compound	symmetry	functional	formation energy from the elements [eV per atom]
LuNi$_{2}$B$_{2}$C	#139	r2SCAN+D4	-0.6
Sr$_{2}$Bi$_{2}$O$_{5}$	#62	vdW-DF2	-2.2